{"compound": "intermetallic TaRu2Rh", "space_group": "P4/mmm", "system": "neutral Ru_Rh, 32-atom cell, from the pure elements", "method": "r²SCAN", "energy of formation [eV]": 0.6}
{"compound": "intermetallic Ni3Cu", "space_group": "I4/mmm", "system": "neutral V_Ni (site 2 of 3), 32-atom cell, Ni-rich", "method": "r2SCAN+rVV10", "remark": "doubtful: it includes the strain energy of another functional's geometry", "energy of formation [eV]": 1.5}
{"compound": "LaNiAl4Ge2", "space_group": "R-3m", "system": "neutral Ge vacancy, 32-atom cell, from the pure elements", "method": "PBEsol", "energy of formation [eV]": 2.0}
{"compound": "NaAgGa2S4", "space_group": "I-4", "system": "neutral Ag-on-Ga antisite (site 1 of 2), 32-atom cell, from the pure elements", "method": "r²SCAN", "energy of formation [eV]": 3.9}
{"compound": "intermetallic Pd5Sn", "space_group": "Cmmm", "system": "neutral V_Pd (site 1 of 3), 36-atom cell, Pd-rich", "method": "PET-OMat-S (machine-learned potential)", "energy of formation [eV]": 0.8}
{"compound": "Ba2In7Al", "space_group": "P-4m2", "system": "neutral H interstitial, 40-atom cell, from the pure elements", "method": "r²SCAN", "energy of formation [eV]": 0.3}
{"compound": "barium rhodium boride (BaRh2B2)", "space_group": "I4/mmm", "system": "neutral V_Ba, 25-atom cell, from the pure elements", "method": "HSE06", "remark": "doubtful: it includes the strain energy of another functional's geometry", "energy of formation [eV]": 2.6}
{"compound": "intermetallic MgFe2Pd9", "space_group": "P4/mmm", "system": "neutral V_Pd (site 1 of 4), 48-atom cell, from the pure elements", "method": "MACE-MPA-0 (machine-learned potential)", "energy of formation [eV]": 1.3}
{"compound": "Hf3Pd4Ge2Si2", "space_group": "C2/m", "system": "neutral V_Pd, 33-atom cell, from the pure elements", "method": "OFR2", "remark": "doubtful: it includes the strain energy of another functional's geometry", "energy of formation [eV]": 1.9}
{"compound": "intermetallic Sr3MgCu3", "space_group": "P2_1/m", "system": "neutral V_Sr (6-fold site), 28-atom cell, from the pure elements", "method": "r²SCAN", "energy of formation [eV]": 1.7}
{"compound": "potassium titanium ruthenium oxide (K2TiRuO6)", "space_group": "Fm-3m", "system": "neutral V_O, 40-atom cell, from the pure elements", "method": "HSE06", "remark": "doubtful: it includes the strain energy of another functional's geometry", "energy of formation [eV]": 1.1}
{"compound": "intermetallic Ta2PtAl3", "space_group": "R-3m", "system": "neutral N_i, 24-atom cell, from the pure elements", "method": "r²SCAN", "energy of formation [eV]": 0.5}
{"compound": "Pt5PdGe2Si", "space_group": "Cm", "system": "neutral Pt_Ge, 27-atom cell, from the pure elements", "method": "r²SCAN", "energy of formation [eV]": 1.9}
{"compound": "tantalum niobium tungsten silicide (TaNbWSi6)", "space_group": "Fmm2", "system": "neutral Ta_Si (next to 1 Nb, 5 Si, 1 Ta and 3 W), 27-atom cell, from the pure elements", "method": "PBEsol", "energy of formation [eV]": 2.1}
{"compound": "Ag4GeSb3Te8", "space_group": "R-3m", "system": "neutral Ge_Te (next to 3 Ag and 3 Sb), 32-atom cell, from the pure elements", "method": "PBEsol", "energy of formation [eV]": 0.9}
{"compound": "intermetallic Pt2Pd8Bi", "space_group": "P-1", "system": "neutral V_Pt, 33-atom cell, from the pure elements", "method": "MS-PBEl", "remark": "doubtful: it includes the strain energy of another functional's geometry", "energy of formation [eV]": 1.5}
{"compound": "AgCuIn2Sn2S8", "space_group": "Imm2", "system": "neutral Sn_i, 28-atom cell, from the pure elements", "method": "PBEsol", "energy of formation [eV]": 0.7}
{"compound": "Ta3Nb3AsP5", "space_group": "P1", "system": "neutral Nb_P (site 2 of 5), 48-atom cell, from the pure elements", "method": "r²SCAN", "energy of formation [eV]": 4.8}
{"compound": "MgTa3Fe8", "space_group": "P3m1", "system": "neutral Fe vacancy (site 4 of 4), 36-atom cell, from the pure elements", "method": "MACE-MPA-0 (machine-learned potential)", "energy of formation [eV]": 2.2}
{"compound": "Ba2CdSe2F2", "space_group": "P-4m2", "system": "neutral V_Ba, 28-atom cell, from the pure elements", "method": "PET-OMat-S (machine-learned potential)", "energy of formation [eV]": 6.7}
{"compound": "indium aluminum nitride (InAl2N3)", "space_group": "R3", "system": "neutral V_N (site 4 of 4), 24-atom cell, from the pure elements", "method": "MACE-MPA-0 (machine-learned potential)", "energy of formation [eV]": 4.9}
{"compound": "Hf4InGa", "space_group": "P4/mcc", "system": "neutral In-on-Ga antisite, 24-atom cell, from the pure elements", "method": "PBEsol", "energy of formation [eV]": 1.2}
{"compound": "Au2Cu3InSn6", "space_group": "P-3m1", "system": "neutral Cu-on-Sn antisite (site 1 of 3), 36-atom cell, from the pure elements", "method": "SevenNet-l3i5 (machine-learned potential)", "energy of formation [eV]": 0.3}
{"compound": "potassium magnesium copper sulfide (KMgCuS2)", "space_group": "P2/c", "system": "neutral V_Mg, 40-atom cell, from the pure elements", "method": "r2SCAN+D3(BJ)", "remark": "doubtful: it includes the strain energy of another functional's geometry", "energy of formation [eV]": 4.9}
{"compound": "intermetallic MgAg2Cu", "space_group": "I-4m2", "system": "neutral V_Mg, 36-atom cell, from the pure elements", "method": "HSE06", "remark": "doubtful: it includes the strain energy of another functional's geometry", "energy of formation [eV]": 1.5}
{"compound": "BaBS3", "space_group": "P1", "system": "neutral V_S (site 1 of 6), 30-atom cell, from the pure elements", "method": "PBEsol", "energy of formation [eV]": 2.1}
{"compound": "LaScGe2O7", "space_group": "C2", "system": "neutral O_i, 33-atom cell, from the pure elements", "method": "r2SCAN+rVV10", "energy of formation [eV]": 1.2}
{"compound": "gold zinc germanide (Au4ZnGe)", "space_group": "Fddd", "system": "neutral Au_Zn, 36-atom cell, from the pure elements", "method": "PET-OMat-S (machine-learned potential)", "remark": "doubtful: it relaxed to a cell whose proportions differ from the given one's by over 8%", "energy of formation [eV]": 0.5}
{"compound": "intermetallic MgYSn2", "space_group": "I4/mmm", "system": "neutral Mg_Sn, 36-atom cell, from the pure elements", "method": "PBEsol", "remark": "doubtful", "energy of formation [eV]": 0.6}
{"compound": "strontium calcium iodide (Sr2CaI6)", "system": "neutral V_I (next to 3 Sr) in a sheet, 45-atom cell, from the pure elements", "method": "MACE-MPA-0 (machine-learned potential)", "energy of formation [eV]": 3.1}
{"compound": "CdZn5S4Te2", "space_group": "P3m1", "system": "neutral Te-on-Zn antisite (site 4 of 5), 36-atom cell, from the pure elements", "method": "HSE06", "remark": "doubtful: it includes the strain energy of another functional's geometry", "energy of formation [eV]": 3.4}
{"compound": "LaAuOS", "space_group": "Cmme", "system": "neutral La_Au, 32-atom cell, from the pure elements", "method": "r²SCAN", "energy of formation [eV]": -1.7}